Calculated properties

One N2 molecule in non-crystalline GeS2 (at one cell's bottleneck, centred 2.39 Å from the nearest atom of the undisturbed glass, closest contact N to S 2.88 Å) was studied in r2SCAN+rVV10 (remark: a learned potential made the glass; the top is approximate, as no saddle converged), where its site-to-site jump distance across the barrier equals 4.9 angstrom, its largest shift in position of a glass atom from before to after the hop equals 0.7 angstrom, its diffusion barrier of that individual hop from its less stable site, with coarser settings equals 0.06 eV and its single-hop migration barrier from the deeper site (coarser settings) equals 0.60 eV.
Within rev-vdW-DF2, the HCOOH adsorbate on Mo(110) precovered with acetylacetonate (acac) at an areal density of 2.3 nm⁻² (1.75 nm² cell, acac: acetylacetonate) (remark: this method missed its lab check on clean surfaces; the layer has a lower arrangement that the search missed; the clean surface's cell may differ in width) is found to have a change in adsorption energy relative to the clean surface (positive = weaker binding) of 0.50 eV.
Within HSE06, the C_i–Au_Si pair in diamond cubic silicon in Fd-3m (net spin 2 μB at charge +1 and 1 μB at charge 0) (remark: the same atoms are lower as another defect; the spin is unsure; such values missed their lab check) is found to have a ΔE_rel at q = +1, initial geometry q = 0 of 0.10 eV, a Huang–Rhys factor in charge state +1, starting from the geometry of charge state 0 of 5.2, an effective phonon energy ħΩ in charge state +1, along the +1/0 configuration coordinate of 20 meV, a ΔE_rel at q = 0, initial geometry q = +1 of 0.12 eV, a Huang–Rhys factor in charge state 0, starting from the geometry of charge state +1 of 5.5 and an effective phonon energy ħΩ in charge state 0, along the +1/0 configuration coordinate of 21 meV.
Within DD-PBE0 on HSE06 geometries, W_Ti in antiferrodistortive strontium titanate (charge +1, spin 1/2, about C1 symmetry, nucleus: Ti with 6 O at 1.89 to 2.00 Å, 3.92 Å from the atom with the most spin) (remark: not checked against measurements; some of the distortion may be the host's own) is found to have a CQ(⁴⁷Ti) of 8.17 MHz.